Calculated properties

With r²SCAN, we obtain for an O atom (bonded to 3 In and 1 Zn; 2.63 Å from the defect) at an O vacancy holding two H (charge +2; as one H on metal and a hydroxyl; the missing O was bonded to 4 In; nearest metals In at 1.9 Å, In at 2.2 Å, In at 2.3 Å, In at 2.3 Å and Zn at 3.5 Å) in amorphous In-Zn oxide (In:Zn = 1:1) (remark: not checked against measurements; a learned potential made the glass; without the cell's charged background, about 0.2 eV higher per unit of positive charge; with the core hole its sign may differ) an O 1s binding energy shift without final-state effects, relative to the O average in the defect-free film of 0.30 eV and a ΔEB(O 1s, initial state) with respect to the same site in the defect-free cell of 0.35 eV. With r²SCAN, we obtain for an oxygen divacancy (Vac_O–Vac_O) in sinoite (Si2N2O) (q = -2) (remark: such values missed their lab check; the frozen core may make Si's shifts 10 to 20% too large) an initial-state chemical shift of the silicon 2p binding energy for one atom 1.6 Å from the centre of the defect, referenced to the perfect lattice of -2.02 eV, an initial-state chemical shift of the silicon 2p binding energy for one atom 1.7 Å from the centre of the defect, referenced to the perfect lattice of -1.83 eV, an initial-state chemical shift of the silicon 2p binding energy for one atom 1.9 Å from the centre of the defect, referenced to the perfect lattice of -1.90 eV, an initial-state chemical shift of the silicon 2p binding energy for one atom 2.0 Å from the centre of the defect, referenced to the perfect lattice of -1.76 eV, an initial-state chemical shift of the silicon 2p binding energy for one atom 3.8 Å from the centre of the defect, referenced to the perfect lattice of -1.19 eV and an initial-state chemical shift of the silicon 2p binding energy for one atom 3.9 Å from the centre of the defect, referenced to the perfect lattice of -1.26 eV. With LDA, we obtain for a 3-layer stack of WSi2N4 in AbBcBbA BcCaCcB CbBaBbC stacking (registry given bottom first, anions in caps) (remark: not checked against measurements) a VBM relative to the vacuum level above of -5.193 eV and a conduction band edge Ec relative to the vacuum level on the upper side of -3.279 eV. With r2SCAN on PBEsol geometries, we obtain for random substitution of silicon by molybdenum in MoSi2 (I4/mmm) (concentration 18% on the silicon sublattice, 12.2 per 100 sites overall) (remark: run without spin, though such a defect may be magnetic; a cell changed shape, which a film might not allow) a DOS at EF of 0.33 states/(eV atom). With r2SCAN+rVV10//rev-vdW-DF2, we obtain for dissociation of adsorbed Ru(cyclo[CH2CHCHCHCHCH])(C6H6) into Ru(C6H6)* and cyclo[CH2CHCHCHCHCH]* on Ru(10-11) (remark: this method puts whole depositions too far uphill) an energy of reaction with all species adsorbed separately of -0.19 eV. With ωB97X-D3(BJ), we obtain for the gas-phase silylation WH2Cp2 + SiH4 → WH(SiH3)Cp2 + H2 a ΔS_rxn at 298 K and 1 bar of -23.9 J/(mol K) and a ZPE correction to ΔH_rxn of -8.7 kJ mol⁻¹. With HSE06 on r2SCAN+rVV10 geometries, we obtain for a free-standing (100) slab of polar orthorhombic (Pca21) HfO2 with 8 cation layers (in-plane variable-cell relaxation, area A taken as cut, bare surfaces, polar axis ∥ [001]) (remark: not checked against measurements) a specific surface energy (mean of both faces) of 1.36 J/m2, an E − E(bulk monoclinic P21/c) of 340.0 meV per cation, a parent-crystal ΔE vs. bulk monoclinic (P21/c) of 72.4 meV per cation and an absolute difference in E_vac between the top and bottom surfaces of 0.00 eV. Calculations on Hf-doped layered hexagonal GaN with charge-compensating cation vacancies (Hf on 18.8%, vacancies on 6.25% of cation sites), layers held flat (zero external stress, random alloy modelled by one Ga36Hf9N48 SQS) with r²SCAN (remark: not checked against measurements) yield an energy difference from the wurtzite phase, E − E_wurtzite of 240.1 meV per formula unit. With RPBE-D3//r2SCAN+rVV10, we obtain for adsorbed F2 on hydroxylated anatase-TiO2(001), 4.7 terminal OH/nm² (associative (non-dissociative) adsorption at 0.78 nm⁻²) (remark: not checked against measurements; the real surface's reconstruction is left out; at best metastable, as a reacted form is lower in r2SCAN+rVV10) a binding energy to the surface (negative if bound) of -0.20 eV. Calculations on the aqueous conversion of [Pb(C2H3O2)(H2O)3]⁺ (roughly square pyramidal, singlet, ligand bound by 2 carboxyl O) to [Pb(C2H3O2)(H2O)2]⁺ (pyramidal, with the ion at the apex, singlet, ligand bound by 2 carboxyl O) (balanced by liquid water; ligand, in any protonation state: acetate) with LC-ωPBE-D3(BJ)/SMD//B3LYP-D4 with no outer waters (remark: not checked against measurements) yield a standard Gibbs free energy change at 25 °C of -1.3 kJ mol⁻¹. With HSE06 on r2SCAN geometries, we obtain for an H atom (neighbours In at 1.92 Å (which has 5 O), In at 2.02 Å (5 O), In at 2.34 Å (5 O); nearest O at 2.64 and 2.82 Å) at an O vacancy holding one H (charge +1; as H on metal; the missing O was bonded to 3 In; nearest metals In at 2.0 Å, In at 2.0 Å, In at 2.2 Å, Ga at 3.5 Å and Zn at 3.7 Å) in amorphous In-Ga-Zn-O (In:Ga:Zn = 3:1:2) (remark: such values missed their lab check, which had only other elements; a learned potential made the glass) an electric quadrupole coupling constant C_Q of the ²H nucleus of 0.045 MHz and a quadrupolar asymmetry of 0.58. Calculations on a regular Al-O bond near the interface of Al2O3 on Ga-terminated GaAs(001) (1.2 Å into the amorphous Al2O3 from interface 1, the upper cation-terminated (001) face of GaAs against Al2O3, total charge 0, reaction: Al-O + H2 → Al-H + H-O) with HISS + transition-state theory with a kT/h prefactor (remark: one path at one site in one model; not checked against measurements) yield a decadic logarithm of the forward rate constant in 1/s, corrected for zero-point energy, at 125 °C of 4.2 and a decadic logarithm of the forward rate constant in 1/s, corrected for zero-point energy, at 400 °C of 8.0. Calculations on BCl3 adsorption on fluorinated bixbyite Y2O3(111), bridging F coverage 3.1 nm⁻² (associative (non-dissociative) adsorption at 0.52 nm⁻²) with r2SCAN+rVV10 yield a substrate deformation energy E_def,sub of 0.78 eV, an adsorbate deformation energy of 2.37 eV, an adsorbate-slab interaction energy, excluding deformation energies of -6.21 eV, an E_ads,nl (nonlocal dispersion part of the adsorption energy) of -0.38 eV, a change in zero-point energy upon adsorption of 0.03 eV and a highest harmonic wavenumber of the adsorbate of 1105 cm-1. Calculations on AlCpI adsorbed on Al/Sc-terminated Al3Sc(111) with rev-vdW-DF2 yield a net atoms-in-molecules (AIM) charge of the adsorbate of -0.56 e, a ΔΦ upon adsorption (1 adsorbate per 1.16 nm²) of -0.54 eV and a highest harmonic vibrational frequency of the adsorbate of 3154 cm-1. With rev-vdW-DF2 on r2SCAN+rVV10 geometries, we obtain for one Ag atom on a suspended graphene membrane with two adjacent carbon atoms missing (remark: the same calculation in r2SCAN+rVV10 missed its lab check) an Eb at the lowest-energy site, relative to the free atom (positive = bound) of 2.34 eV, a transition-state energy relative to the isolated atom, for passage through the sheet of -0.60 eV, a most favourable site energy, adatom on the perfect sheet taken as zero of -2.18 eV and a transition-state energy for passing through the sheet, relative to an adatom on the pristine sheet of -0.43 eV. Calculations on gaseous Ta(OMe) (name: methoxotantalum) with binary-encounter-Bethe (BEB) theory on Hartree-Fock orbitals with an ωB97M-V threshold (remark: not checked against measurements; Hartree-Fock's electronic state may differ from DFT's) yield a peak value of the total electron ionisation cross-section Q_ion of 10.2 Å² and an electron impact energy at maximum σ_ion of 64 eV.